When YScP₂ [P4/mmm, #123] is calculated with r2SCAN, the electrons per atom (filled shells, Y 4d) is 2.1, the electrons per atom (filled shells, Sc 3d) is 1.7, the electrons per atom (filled shells, P 3p) is 4.0 and the band centre from the Fermi level (filled shells, P 3p) is -2.35 eV.

We ran r2SCAN on CaMgIn₆ [P4/mmm, #123] and found that its interband ε2 (3 eV) is 6.0 and its interband ε2 (5 eV) is 2.7.

We ran HSE06 on inverse spinel NiCo₂O₄ [Imma, #74] and found that its sizes of the largest moments within atomic spheres (Co) is 2.46 μB, its sizes of the largest moments within atomic spheres (Ni) is 0.99 μB and its sizes of the largest moments within atomic spheres (O) is 0.13 μB.

When Pd₅In₆ [Immm, #71] is calculated with r2SCAN, the elastic constant (C44) is 55.6 GPa, the elastic constant (C55) is 27.3 GPa and the elastic constant (C66) is 49.1 GPa.